At the r2SCAN+rVV10 level, one gold atom on a free-standing graphene sheet with a 21.8° tilt boundary of 5- and 7-membered carbon rings (at its adsorption site) (remark: the spin state depends on the k-mesh) shows a Hirshfeld moment on Au of 0.50 μB and a total spin magnetic moment of 0 μB.